First-principles data

MoO$_{3}$ (space group Cmcm)
functional: r²SCAN+rVV10 shifted to the HSE06 gap
refractive index n (λ → ∞): 2.63
high-frequency dielectric constant: 6.92
index of refraction at 589 nm: 3.37
zero-frequency electronic birefringence Δn(0): 0.564
birefringence at 589 nm: 1.650
direct absorption onset at α = 1 μm⁻¹: 2.05 eV
expt.: MoO3 (Pnma): refractive index 2.3, electronic permittivity 5 (300 K, average over directions)

MnCr$_{2}$Se$_{4}$ (space group C2/m)
functional: r²SCAN
Mn 3d orbital occupancy per atom: 5.3
VBM-referenced center of mass of the occupied Mn 3d partial DOS: -3.27 eV
Cr 3d orbital occupancy per atom: 4.7
VBM-referenced center of mass of the occupied Cr 3d partial DOS: -2.34 eV
Se 4p orbital occupancy per atom: 4.7
VBM-referenced center of mass of the occupied Se 4p partial DOS: -3.14 eV

Pm6ZnSi2S14 (space group P3)
functional: r²SCAN
⟨V$_{Bader}$⟩(Pm): 18.1 Å^3
⟨V$_{Bader}$⟩(Zn): 11.3 Å^3
⟨V$_{Bader}$⟩(Si): 5.3 Å^3
⟨V$_{Bader}$⟩(S): 26.8 Å^3

Ta32N3 (space group P2/m)
functional: r²SCAN
E$_{f}$: -0.26 eV/atom

AgZnAsS$_{3}$ (space group Cc)
functional: r²SCAN
E$_{hull}$: 35 meV atom⁻¹
cohesive energy: 3.09 eV/atom
ρ$_{calc}$: 4.54 g cm⁻³

Au$_{5}$Si (space group Cm)
functional: r²SCAN
DOS at E$_{F}$: 0.25 per eV per atom

Ca$_{2}$YWO$_{6}$ (space group C2/m)
functional: r²SCAN+U
conduction-band effective mass 4° off the bc-plane normal: 0.89 m₀
electron effective mass along the b axis: 1.4 m₀
effective mass of electrons at an angle of 4° to the crystallographic c axis: 1.5 m₀

HfZr$_{2}$P$_{2}$ (space group P4/mbm)
functional: r²SCAN
ħω_p: 2.87 eV
v$_{F}$,rms: 4.67 ×10⁵ m/s
ρλ: 29.4 ×10⁻¹⁶ Ω m²
minimum unscreened plasma frequency: 2.81 eV
largest principal plasma frequency: 2.90 eV
ρλ product along the best axis: 29.2 ×10⁻¹⁶ Ω m²

NaFe2Cl8 (space group C2/m)
functional: r²SCAN+U+rVV10
E$_{f}$: -1.04 eV/atom

BaLaMnSnO6 (space group Cm)
functional: r²SCAN+U
electric field gradient V$_{zz}$ at Sn: -10.3 ×10²¹ V/m²
η$_{Q}$(Sn): 0.18

rhombohedral KCu2AsBr6 (space group R-3, no. 148)
functional: r²SCAN+rVV10
closest Cu–Br contact distance: 2.34 Å
closest As–Br contact distance: 2.67 Å
closest K–Br contact distance: 3.19 Å

Yb2VF8 (space group P-1)
functional: r²SCAN+U
E$_{f}$: -3.89 eV/atom

Mn$_{3}$Rh$_{4}$Ge (space group I4/mmm)
functional: r²SCAN
Mn 3d orbital occupancy per atom: 5.5
normalized first moment of the occupied Mn 3d projected density of states about E$_{F}$: -2.60 eV
Rh 4d orbital occupancy per atom: 8.5
normalized first moment of the occupied Rh 4d projected density of states about E$_{F}$: -2.61 eV
Ge 4s orbital occupancy per atom: 1.4
normalized first moment of the occupied Ge 4s projected density of states about E$_{F}$: -9.59 eV

Pd$_{2}$RhTe$_{6}$ (space group C2/m)
functional: r²SCAN+rVV10
⟨V$_{Bader}$⟩(Pd): 18.0 Å^3
⟨V$_{Bader}$⟩(Rh): 17.8 Å^3
⟨V$_{Bader}$⟩(Te): 31.2 Å^3

Li4Ba2SrP4 (space group Immm)
functional: r²SCAN
electron effective mass along the b axis: 0.23 m₀
conduction-band effective mass along a: 1.0 m₀
effective electron mass in the c direction: 40 m₀

Rb$_{6}$Be$_{8}$O$_{11}$ (space group P-1)
functional: r²SCAN
atomic volume: 14.8 Å^3/atom